DFT results

compound, symmetry, method, Voigt–Reuss–Hill shear modulus [GPa], aggregate Young's modulus Y (VRH) [GPa], c11 [GPa], c12 [GPa], c13 [GPa], c33 [GPa]
CuHg2AlTe4, I-4, PBEsol, 18.89, 50.20, 64.63, 41.21, 41.25, 63.51